ruthenium nickel silicide (RuNi4Si10) (C2/m), substitutional cobalt impurity at the nickel site (Co_Ni) (site 2 of 2), 1 in 12; HSE06; mean density of states in a window of roughly ±0.4 eV centred on EF: 0.171 states/eV per atom
ordered In0.25Ga0.5Al0.25As (C2/m), neutral indium antisite on the gallium site (In_Ga), 32-atom cell; PBEsol; mean density of states in a window of roughly ±0.4 eV centred on EF: 0.377 states/eV per atom
A15 V3Sn (Pm-3n); PBEsol; mean density of states in a window of roughly ±0.4 eV centred on EF: 1.377 states/eV per atom
K2Mo3As3 (P-6m2), W substituting for Mo (site 2 of 2), 1 in 12; BEEF-vdW; mean density of states in a window of roughly ±0.4 eV centred on EF: 0.542 states/eV per atom
magnesium rhodium bismuth oxide (MgRh2BiO6) (R3), substitutional fluorine impurity at the oxygen site (F_O) (3-fold site), 1 in 24; mBEEF; mean density of states in a window of roughly ±0.4 eV centred on EF: 0.260 states/eV per atom
Li4Ag3 (I4/mmm); revTPSS; mean density of states in a window of roughly ±0.4 eV centred on EF: 0.315 states/eV per atom
V6RuCo (Pm-3); r2SCAN; mean density of states in a window of roughly ±0.4 eV centred on EF: 0.836 states/eV per atom
ordered Ta0.75Nb0.25Mo (P4/mmm); TM; mean density of states in a window of roughly ±0.4 eV centred on EF: 0.747 states/eV per atom
rhodium indium sulfide (RhIn2S4) (Imma), substitutional nitrogen impurity at the sulfur site (N_S) (next to 3 In and 1 Rh), 1 in 16; PBEsol; mean density of states in a window of roughly ±0.4 eV centred on EF: 0.234 states/eV per atom
hexagonal ZrO, substitutional lanthanum impurity at the zirconium site (La_Zr) (6-fold site), 1 in 18; PBEsol; mean density of states in a window of roughly ±0.4 eV centred on EF: 0.131 states/eV per atom
A15 Mo3Sn, substitutional lanthanum impurity at the molybdenum site (La_Mo), 4.17% La; HSE06; mean density of states in a window of roughly ±0.4 eV centred on EF: 0.454 states/eV per atom
barium copper oxide (Ba2CuO3) (Immm), substitutional germanium impurity at the copper site (Ge_Cu), 1 in 5; PBEsol; mean density of states in a window of roughly ±0.4 eV centred on EF: 0.136 states/eV per atom